[LAK on r²SCAN geometries] low-density amorphous InGaZnO4 (4.75 g/cm³), In atom (neighbours O at 2.08, 2.11, 2.27 and 2.39 Å; nearest metal Ga at 3.07 Å; 2.01 Å from the defect) with the most spin in its sphere at an O vacancy (charge +1; the missing O was bonded to 3 In and 1 Ga; nearest metals In at 2.0 Å, In at 2.3 Å, In at 2.5 Å, Ga at 2.7 Å and Zn at 3.5 Å) (remark: not checked against measurements; a learned potential made the glass; the isotropic part lacks core polarization; this form is never the stable one in HSE06): ¹¹⁵In isotropic hyperfine coupling constant = 3775 MHz, ¹¹⁵In HFCC (smallest-magnitude principal component) = 3697 MHz, ¹¹⁵In hyperfine interaction along the principal axis of second-strongest coupling = 3698 MHz, A_max(¹¹⁵In) (hyperfine principal value of largest magnitude) = 3932 MHz